First-principles data

Crystal & Case & Method & Remark & Initial-state part of the Al 2p shift (relative to the mean line inside the Al0.25Ga0.75N without the defect) [eV] \\
\hline
Al0.25Ga0.75N coherently grown on (0001)-oriented GaN & Al atom (bonded to 3 N at 1.87 to 1.91 Å; 1.9 Å from the defect's centre; 1.0 Å into the Al0.25Ga0.75N from the interface at the N face (000-1) of GaN) at an N vacancy (charge 0; spin moment 1 μB; 1.6 Å into the Al0.25Ga0.75N from the interface at the N face (000-1) of GaN) in a stack & PBEsol ΔSCF on HSE06 geometries & atoms' shifts narrowly missed their lab check; one small model of the interface; the alloy is an ordered stand-in; the frozen core made Al's shifts 12% off in test molecules & 0.63 \\